First-principles data

When Zr2AlSi2 (C2/c) is calculated with r²SCAN, the resistivity times mean free path along worst axis is 18.6 ×10⁻¹⁶ Ω m².